{"compound": "InGaZnO4", "space_group": "P2/m", "system": "Ga on Zn's site next to Zn on Ga's site, Ga and Zn ordered in rows, charge 0", "method": "DFT-r2SCAN", "remark": "such values missed their lab check, which had only other elements", "initial-state chemical shift of the gallium 2p binding energy for one atom 3.7 Å from the centre of the defect, referenced to the perfect lattice [eV]": 0.04, "initial-state chemical shift of the zinc 2p binding energy for one atom 4.3 Å from the centre of the defect, referenced to the perfect lattice [eV]": -0.10}
{"compound": "alpha-quartz SiO2", "space_group": "P3221", "system": "fluorine–tin defect pair (F_i–Sn_Si), charge 0, spin 1/2, about C1 symmetry, nucleus: O with 1 Si at 1.68 Å and 1 Sn at 2.07 Å, with the most spin", "method": "DD-PBE0 on HSE06 geometries", "remark": "HSE06, which gave the structure, may spread the hole too far", "¹⁷O hyperfine coupling (A_xx + A_yy + A_zz)/3 [MHz]": -62.2, "A_dip(¹⁷O) (A∥ = A_iso + 2A_dip) [MHz]": -124, "e²qQ/h for ¹⁷O [MHz]": -11.7, "spin density integrated over the atom's Voronoi cell [electrons]": 0.776}